Calculated properties

Crystal  Space group  System  Method  Remark  Workfunction [eV]
Fe₄Ni₅  -  (100)-oriented film, slab thickness ca. 11 Å, Miller indices {110} in the underlying cubic lattice, Co substitution at the outermost Fe positions  hybrid DFT (HSE06)  doubtful: the cells may be in different spin or electronic states, so their differences needn't come from the stated change  4.1
(1 0 0) tetragonal Sr₂Zr₂Sb₂OF₂ surface  I4/mmm, no. 139  8.6-Å-thick slab  BLYP  -  1.6
(0 0 1) orthorhombic BaNiGa₂ surface  Cmcm, no. 63  10.6-Å-thick slab  DFT-PBEsol  -  3.5
(101̄0) hexagonal La₃CoGa₃Sn₂ surface  P6̄2m, no. 189  12.8-Å-thick slab  GAM  -  2.9
Zr3Mn3Ge2Si  -  (10-10) film, about 11 Å thick (on the ordered crystal's own axes), with Sn for the outermost Ge  DFT-PBEsol  -  3.9
Zr3NbC2N2  P-6m2  (11-20) surface, 4.8 Å film  r²SCAN+D3(BJ)  -  3.5
(112̄0) rhombohedral FePd₃ surface  R3̄m, no. 166  4.1-Å-thick slab  DFT-PBEsol  -  4.7
(1 1 0) tetragonal ZrTiCoPd surface  P4mm, no. 99  8.3-Å-thick slab  DFT-PBEsol  -  3.9
(1 0 0) tetragonal PtZn₃ surface  I4/mmm, no. 139  3.7-Å-thick slab  DFT (r2SCAN)  doubtful  3.6
SrAu₄ZnIn  -  (100)-oriented film, film thickness ~7 Å  HISS  -  4.3
(0 0 1) monoclinic RuAsSe surface  P2₁, no. 4  8.5-Å-thick slab  r²SCAN+rVV10  -  5.0
(1 0 0) tetragonal Mg₆CuZn surface  I4/mmm, no. 139  4.4-Å-thick slab  DFT (r2SCAN)  -  3.7
PtNi2Cu3  P3m1  (11-20) surface, 3.9 Å film  DFT (r2SCAN)  doubtful  4.5
(101̄0) trigonal Ti₃TaIn₂ surface  P3̄m1, no. 164  12.1-Å-thick slab  DFT (r2SCAN)  -  4.0
(112̄0) rhombohedral Co₅Pd₃ surface  R3m, no. 160  5.2-Å-thick slab  DFT-PBEsol  -  4.6
(112̄0) trigonal Cu₃Al surface  P3m1, no. 156  6.6-Å-thick slab  DFT-PBEsol  -  4.4
(1 0 0) tetragonal NbIr₂Cu surface  I4/mmm, no. 139  5.9-Å-thick slab  DFT (r2SCAN)  -  4.7
(101̄0) hexagonal Pd₆SnSb₂ surface  P6̄2m, no. 189  19.3-Å-thick slab  hybrid DFT (HSE06)  -  4.7
(1 0 0) tetragonal SrRh₂SiAs surface  I4mm, no. 107  8.2-Å-thick slab  DFT (r2SCAN)  -  3.9
(1 1 0) cubic W₃Cr surface  Fm3̄m, no. 225  8.7-Å-thick slab  DFT (LDA)  -  5.1
orthorhombic iridium monoboride (IrB)  Pnma, no. 62  (0 0 1) surface plane, 8.1-Å-thick slab  DFT (LDA)  -  5.0
CsKPt2O4  Amm2  (010) surface, 12.7 Å film  DFT-PBEsol  -  3.6
Ge₂Te₃  -  nanosheet  DFT (r2SCAN)  -  5.1
(112̄0) hexagonal Ti₄RuAlN₂ surface  P6̄m2, no. 187  4.4-Å-thick slab  hybrid DFT (HSE06)  -  3.6